{"compound": "PbF₂", "space_group": "Immm", "system": "bismuth incorporated on the lead sublattice (Bi_Pb), doped at 1 in 8, biaxially strained by +1.6% in the (110) plane", "method": "GGA-PBEsol", "cell parameter a [angstrom]": 4.086, "lattice parameter b [angstrom]": 4.234, "lattice parameter c [angstrom]": 5.987, "average distance from the impurity site to the 8 nearest atoms [angstrom]": 2.432, "change in cell volume per atom [%]": -0.048}
{"compound": "BeBrCl", "space_group": "Ima2", "method": "r²SCAN+D3(BJ)", "mixing energy relative to BeCl₂ and BeBr₂ in the Ibam structure [meV per atom]": 2.455}